Computed values

crystal  space group  case  method  remark  result
orthorhombic Ca₃AlSb₃ (100) surface  Pnma, no. 62  top layer Sb, then Ca, from the bulk band edges  HSE06 hybrid DFT  -  CBM depth below vacuum 2.98 eV
monoclinic CaBi₂O₄  C2/c, no. 15  Ca_Bi, 8f site at (0.08, 0.26, 0.99)  r2SCAN with HSE06 band edges  -  (0/-) CTL above the VBM 0.95 eV; (0/-) CTL below the CBM 2.71 eV
zinc-blende Si₀.₅Ge₀.₅  -  P_Si-C_Si, long-range-ordered alloy  HSE06 hybrid DFT  C_Si–P_Si(+1) can rearrange into a lower defect; shallow levels aren't counted  most favorable charge state for all EF from VBM to CBM 1 e
CaZnO2  Pnma  (100) surface, ending in O over CaZn  r2SCAN meta-GGA  -  Δz of surface O (positive away from the slab center) -0.11 Å
ferroelectric orthorhombic HfO₂  -  Ta_Hf-Sc_Hf  r2SCAN meta-GGA  some electrons of Sc_Hf–Ta_Hf(-4) may be the host's own  (2-/4-) CTL above the VBM 4.60 eV
monoclinic SrGaTaO₅  C2/c, no. 15  Ga_Sr, defect formation energy minimized over growth conditions  r2SCAN with HSE06 band edges  -  defect formation energy at mid-gap 1.50 eV
monoclinic NaSrBO₃ (001) surface  P2₁/c, no. 14  top layer Na, then O, from the bulk band edges  HSE06 hybrid DFT  -  CBM depth below vacuum -0.54 eV
rhombohedral TlPrTe₂ (0001) surface  R3̄m, no. 166  top layer a half layer of Tl, then Te  r2SCAN+rVV10  4f levels left out  half the trace of the surface stress tensor (tensile positive) 0.2 N/m
monoclinic C₂H₄O₆P₂Sn₂ (001) surface  P2₁/c, no. 14  top layer Sn, then O, HO, H, P, C, O and Sn  r2SCAN+rVV10  -  energy of occupied surface states above the valence band maximum 0.34 eV; empty surface state depth below EC 1.90 eV; half the trace of the surface stress tensor (tensile positive) -0.2 N/m
2H-WSe₂  -  Va_Se-Re_W  r2SCAN meta-GGA  -  relative energy of the most stable configuration found at 4.14 Å separation (q = +1, closest pair set to zero) 0.05 eV; relative energy of the most stable configuration found at 4.81 Å separation (q = +1, closest pair set to zero) 0.01 eV; relative energy of the most stable configuration found at 5.28 Å separation (q = +1, closest pair set to zero) -0.01 eV
O8SnTe3  Ia-3  Er-on-Te substitution  r2SCAN with HSE06 band edges  further charges may be stable; 4f levels left out  (3+/0) CTL above the VBM 1.33 eV; (3+/0) CTL below the CBM 3.32 eV; (0/-) CTL above the VBM 1.46 eV; (0/-) CTL below the CBM 3.19 eV
BeGeN2  I-42d  C on N's site, in equilibrium with the phases into which the crystal would decompose  r2SCAN with HSE06 band edges  -  formation energy at the VBM for charge state +3 3.40 eV; formation energy at the VBM for charge state +2 3.64 eV; formation energy at the VBM for charge state +1 2.74 eV; formation energy at the VBM for charge state 0 3.29 eV; formation energy at the VBM for charge state -1 4.91 eV